Li2 O3 V1 (space group C2/m) by r2SCAN meta-GGA => net magnetic moment 0.00 μB per atom